Computed values

crystal, symmetry, case, functional, remark, result
NaLiZrSe3, C2/m, (001) plane strained biaxially by +0.8%, PET-MAD-S 1.6 (machine-learned potential), -, lowest optical phonon at the zone centre (negative if imaginary) 53.77 cm⁻¹
GaAl2As3, I-4m2, (110) plane strained biaxially by -1.2%, DFT (PBEsol), -, lowest optical phonon at the zone centre (negative if imaginary) 76.52 cm⁻¹; mean lattice thermal conductivity at 300 K 37.48 W/(m K); lattice thermal conductivity across the c axis at 300 K 40.82 W/(m K); mean lattice thermal conductivity at 300 K with a single isotope of each element 37.82 W/(m K)
Cr2MoFe, Fm-3m, -, DFT (PBEsol), not the ground state, lowest optical phonon at the zone centre (negative if imaginary) 170.8 cm⁻¹
Sc2Si, P6_3/mmc, -, DFT (PBEsol), -, lowest optical phonon at the zone centre (negative if imaginary) 146.9 cm⁻¹
KRhO2, R-3m, -, DFT (r2SCAN), -, lowest optical phonon at the zone centre (negative if imaginary) 140.3 cm⁻¹; mean lattice thermal conductivity at 300 K 35.69 W/(m K); lattice thermal conductivity across the c axis at 300 K 47.67 W/(m K); mean lattice thermal conductivity at 300 K with a single isotope of each element 37.00 W/(m K)
KLiBe2Bi2, P-3m1, -, DFT (PBEsol), -, lowest optical phonon at the zone centre (negative if imaginary) 22.85 cm⁻¹; mean lattice thermal conductivity at 300 K 2.388 W/(m K); lattice thermal conductivity across the c axis at 300 K 3.013 W/(m K); lattice thermal conductivity along the c axis at 300 K 1.140 W/(m K); mean lattice thermal conductivity at 300 K with a single isotope of each element 2.393 W/(m K)
Be2SnGeP4, I-4, "-1.5% biaxial strain in the (001) plane, other dimensions held", hybrid DFT (HSE06), -, lowest optical phonon at the zone centre (negative if imaginary) 120.4 cm⁻¹
CdZnSe2, Pmc2_1, -, DFT (LDA), -, lowest optical phonon at the zone centre (negative if imaginary) 33.95 cm⁻¹
Ge3Si3C2, Pmm2, -, hybrid DFT (HSE06), -, lowest optical phonon at the zone centre (negative if imaginary) 93.98 cm⁻¹
Sr3Zn4, Immm, -, PET-OMAD-S (machine-learned potential), -, lowest optical phonon at the zone centre (negative if imaginary) 59.37 cm⁻¹
SnSi3, R-3m, (0001) plane strained biaxially by +1.5%, DFT (PBEsol), -, lowest optical phonon at the zone centre (negative if imaginary) 48.25 cm⁻¹
WMo2Cr, F-43m, -, DFT (LDA), -, lowest optical phonon at the zone centre (negative if imaginary) 188.1 cm⁻¹